Formula; Symmetry; Case; Method; Net moment [μB/atom]
manganese disulfide; P-3m1, No. 164; -; LDA; 0.78
CaMgV4O10; Amm2; -; HSE06; 0.25
HgMnSe2; R-3m, No. 166; (11-20)-oriented surface, 10.0 Å thick film; r²SCAN; 0.80
CrV3Se8; R-3m, No. 166; two-dimensional structure, 1L nanosheet; r²SCAN; 0.45
InRh2Np2; P4/mbm, No. 127; -; PBEsol+SOC; 1.11
PbCoIrMn; Imm2, No. 44; -; HSE06; 1.43
CuPd2Fe; -; (100) thin film, ~8 Å slab cut parallel to {110} of the tetragonal parent structure, with Ni occupying the outermost Cu sites; r²SCAN; 1.12
Ga2TiZr2; P4/mbm, No. 127; (100)-oriented surface, 7.0 Å thick film; BEEF-vdW; 0.44
Ir5Fe; Cm, No. 8; (010)-oriented surface, 5.4 Å thick film; HSE06; 1.08
Co2CeGe2; I4/mmm, No. 139; (100)-oriented surface, 4.0 Å thick film; r²SCAN; 0.00
CrRbSe2; R-3m, No. 166; (11-20)-oriented surface, 3.8 Å thick film; r²SCAN; 0.75
Cu5Ni2Co; R3m, No. 160; (11-20)-oriented surface, 3.7 Å thick film; r²SCAN; 0.41